First-principles data

| Crystal | Space group | System | Functional | E_vac − E_VBM [eV] |
|---|---|---|---|---|
| BaAu2SiSe4 | I222 | (001) surface, 8.2 Å film | r2SCAN+rVV10 | 5.66 |
| Sn2Se3S | - | 2D form | HSE06@PBE | 6.60 |
| TlCdAsBr6 | P312 | (11-20) surface, 3.5 Å film | HISS+SOC | 7.20 |
| HfSnS3Se | Imm2 | (110) surface, 15.6 Å film | r2SCAN | 6.31 |